Simulation summary

Calculations on Sc₃MgCu₈ (P3m1) with r2SCAN (remark: −0.63 eV on another face) yield a r2SCAN adsorption energy of Cl relative to that of OH of -0.34 eV.